Calculated properties

Calculations on V5S4 (space group I4/m) with r²SCAN yield a magnetic moment per atom of 0.00 μB/atom. Calculations on ScAl3N4 (space group Cm) with DD-RSH-CAM yield a theoretical VBM–CBM gap of 5.64 eV. Calculations on tetragonal BaAgIn$_3$ (space group I4mm) with r²SCAN yield an average volume per atom of 28.3 Å3/atom. Calculations on a cubic MnGa$_4$(110) slab (space group Im$\bar{3}$m) with r²SCAN (remark: on (110), nearest to Mn) yield an E$_a$(H$_2$(g) dissociative adsorption, r2SCAN) of 0.252 eV and an energy of the H$_2$ dissociation transition state with the r2SCAN functional of 0.25 eV.